| Compound | System | Functional | Remark | Result |
|---|---|---|---|---|
| amorphous InZnO_x (In/Zn = 2/1) | In atom (bonded to 6 O at 2.13 to 2.26 Å), no defects, quench #3 | r2SCAN with semicore states | such values missed their lab check, which had only other elements; a learned potential made the glass; the sign means little, as η is near 1 | quadrupole coupling C_Q of ¹¹⁵In 107 MHz |
| amorphous InZnO_x (In/Zn = 5/1) | In atom (bonded to 5 O; 3.94 Å from the defect) at an O vacancy (charge +2; the missing O was bonded to 4 In; nearest metals In at 2.1 Å, In at 2.4 Å, In at 2.6 Å, In at 3.1 Å and In at 3.1 Å) | r2SCAN | such values missed their lab check, which had only other elements; a learned potential made the glass | quadrupole coupling C_Q of ¹¹⁵In -197 MHz; field-gradient asymmetry η 0.55 |
| amorphous InZnO_x (In/Zn = 1/2) | In atom (bonded to 6 O; 3.68 Å from the defect) at interstitial H (charge -1; as H on metal; nearest metals Zn at 1.6 Å, Zn at 1.8 Å, Zn at 2.5 Å, In at 2.9 Å and Zn at 3.3 Å) | LAK on r2SCAN geometries | such values missed their lab check, which had only other elements; a learned potential made the glass; usually not the lowest form at this charge | quadrupole coupling C_Q of ¹¹⁵In -145 MHz |
| a-InGaZnO (In:Ga:Zn = 3:2:1) | In atom (neighbours O at 2.14, 2.14, 2.22, 2.22 and 2.53 Å; H at 1.91 Å; nearest metal Ga at 3.00 Å; 1.91 Å from the defect) at an O vacancy holding two H (charge 0; as two H on metals; the missing O was bonded to 2 In and 1 Ga; nearest metals Ga at 2.0 Å, In at 2.0 Å, In at 2.2 Å, Ga at 3.2 Å and Ga at 3.4 Å) | r2SCAN | such values missed their lab check, which had only other elements; a learned potential made the glass; the sign means little, as η is near 1 | quadrupole coupling C_Q of ¹¹⁵In 103 MHz; field-gradient asymmetry η 0.97 |
| amorphous InGaZnO4 with a low mass density of 5.24 g cm⁻³ | In atom (bonded to 5 O; 2.67 Å from the defect) at interstitial H (charge -1; as a hydroxyl; nearest metals Zn at 2.6 Å, In at 2.7 Å, Ga at 3.4 Å, Ga at 3.5 Å and Zn at 3.6 Å) | r2SCAN | such values missed their lab check, which had only other elements; a learned potential made the glass; metals trap two of the electrons, and in HSE06 such forms are almost never as stable as charge +1; includes a lasting rearrangement of the glass | quadrupole coupling C_Q of ¹¹⁵In 279 MHz; field-gradient asymmetry η 0.52 |
| glassy In2O3 | In atom (bonded to 6 O at 2.06 to 2.25 Å), no defects, quench #6 | LAK on r2SCAN geometries | such values missed their lab check, which had only other elements; a learned potential made the glass | quadrupole coupling C_Q of ¹¹⁵In -121 MHz |
| amorphous InGaO_x (In/Ga = 2/1) | In atom (bonded to 6 O; 3.72 Å from the defect) at an O vacancy holding one H (charge +1; as H on metal; the missing O was bonded to 2 In and 1 Ga; nearest metals Ga at 1.9 Å, In at 2.1 Å, In at 2.7 Å, In at 3.3 Å and In at 3.5 Å) | LAK on r2SCAN geometries | such values missed their lab check, which had only other elements; a learned potential made the glass | quadrupole coupling C_Q of ¹¹⁵In 407 MHz |
| a-InGaZnO (In:Ga:Zn = 2:1:2) | In atom (bonded to 5 O; 3.99 Å from the defect) at interstitial H (charge +1; as a hydroxyl; nearest metals Zn at 2.5 Å, In at 2.6 Å, In at 2.7 Å, Zn at 2.9 Å and In at 3.1 Å) | HSE06 on r2SCAN geometries | such values missed their lab check, which had only other elements; a learned potential made the glass | quadrupole coupling C_Q of ¹¹⁵In -214 MHz |
| amorphous InGaO_x (In/Ga = 3/1) | In atom (bonded to 5 O; 3.51 Å from the defect) at an O vacancy holding one H (charge +1; as H on metal; the missing O was bonded to 3 In and 1 Ga; nearest metals Ga at 1.8 Å, In at 2.2 Å, In at 2.3 Å, In at 2.8 Å and Ga at 3.4 Å) | r2SCAN | such values missed their lab check, which had only other elements; a learned potential made the glass | quadrupole coupling C_Q of ¹¹⁵In 173 MHz; field-gradient asymmetry η 0.61 |
| a-InGaZnO (In:Ga:Zn = 4:1:1) | In atom (bonded to 5 O at 2.06 to 2.20 Å), no defects, quench #7 | LAK on r2SCAN geometries | such values missed their lab check, which had only other elements; a learned potential made the glass | quadrupole coupling C_Q of ¹¹⁵In 356 MHz |
| a-InGaZnO (In:Ga:Zn = 2:1:3) | In atom (bonded to 6 O; 2.65 Å from the defect) at interstitial H (charge +1; as a hydroxyl; nearest metals Zn at 2.3 Å, Ga at 2.5 Å, Ga at 2.6 Å, In at 2.6 Å and In at 2.9 Å) | HSE06 on r2SCAN geometries | such values missed their lab check, which had only other elements; a learned potential made the glass | quadrupole coupling C_Q of ¹¹⁵In 224 MHz |
| a-InGaZnO (In:Ga:Zn = 1:1:4) | In atom (bonded to 5 O; 3.83 Å from the defect) at an O vacancy (charge +2; the missing O was bonded to 1 In and 3 Zn; nearest metals Zn at 1.8 Å, Zn at 2.0 Å, Zn at 2.2 Å, In at 2.4 Å and Ga at 3.5 Å) | r2SCAN | such values missed their lab check, which had only other elements; a learned potential made the glass | quadrupole coupling C_Q of ¹¹⁵In 265 MHz; field-gradient asymmetry η 0.58 |